Computed values

With LAK on r2SCAN geometries, we obtain for an H atom (neighbours Ga at 1.74 Å (which has 4 O), Zn at 1.79 Å (4 O); nearest O at 2.45 and 2.48 Å) at an O vacancy holding one H (charge 0; as H on metal; the missing O was bonded to 2 In and 1 Zn; nearest metals In at 2.0 Å, In at 2.0 Å, Zn at 2.2 Å, Ga at 2.9 Å and Ga at 3.0 Å) in InGaZnO4 (amorphous) (remark: a learned potential made the glass; it may ionize in a larger cell; this form is never the stable one in HSE06) a net s spin on the atom (in its PAW sphere) of 0.019 electrons.